crystal  space group  theory  result
tetragonal BaRh2GaAs  I4mm, tetragonal  HSE06  volume 21.1 Å³ per atom
tetragonal Ti2Pt2NiCuAl2  P-4m2, tetragonal  HSE06  density of states within about 0.2 eV of the Fermi level 0.393 states/eV per atom